First-principles data

r²SCAN+rVV10 predicts that an unsupported (001) nanosheet comprising 6 cationic layers of orthorhombic Pca21-Hf₀.₅Zr₀.₅O₂ (c-axis polarization, plane-by-plane Hf/Zr alternation, 1 extra F⁻ on the + surface and as many F in place of O on the − surface per 26 Å² cell) (remark: not checked against measurements) has a layer-averaged bond length for cation layer 1 (layer 1 at the positive polar face) of 2.058 Å, a layer-averaged bond length for cation layer 2 (layer 1 at the positive polar face) of 2.146 Å, a layer-averaged bond length for cation layer 3 (layer 1 at the positive polar face) of 2.141 Å, a layer-averaged bond length for cation layer 4 (layer 1 at the positive polar face) of 2.141 Å, a layer-averaged bond length for cation layer 5 (layer 1 at the positive polar face) of 2.141 Å and a layer-averaged bond length for cation layer 6 (layer 1 at the positive polar face) of 2.095 Å.
r²SCAN+rVV10 predicts that a free-standing (010) film of 6 cation layers cut from monoclinic (P21/c) ZrO2 (with 1 H2O taken up on each face per 27 Å² cell) (remark: not checked against measurements; sensitive to the arrangement of H) has an avg. bond length (cation layer no. 1 from the higher-vacuum-level surface) of 2.125 Å, an avg. bond length (cation layer no. 2 from the higher-vacuum-level surface) of 2.141 Å, an avg. bond length (cation layer no. 3 from the higher-vacuum-level surface) of 2.144 Å, an avg. bond length (cation layer no. 4 from the higher-vacuum-level surface) of 2.144 Å, an avg. bond length (cation layer no. 5 from the higher-vacuum-level surface) of 2.140 Å and an avg. bond length (cation layer no. 6 from the higher-vacuum-level surface) of 2.132 Å.
r²SCAN+rVV10 predicts that an unsupported (101) nanosheet comprising 6 cationic layers of orthorhombic Pca21-HfO₂ (spontaneous polarization along c, positive termination takes up 1 OH⁻ and negative termination 1 H⁺, both per 36 Å²) (remark: not checked against measurements) has a layer-averaged bond length for cation layer 1 (layer 1 at the positive polar face) of 2.071 Å, a layer-averaged bond length for cation layer 2 (layer 1 at the positive polar face) of 2.158 Å, a layer-averaged bond length for cation layer 3 (layer 1 at the positive polar face) of 2.140 Å, a layer-averaged bond length for cation layer 4 (layer 1 at the positive polar face) of 2.133 Å, a layer-averaged bond length for cation layer 5 (layer 1 at the positive polar face) of 2.123 Å and a layer-averaged bond length for cation layer 6 (layer 1 at the positive polar face) of 2.066 Å.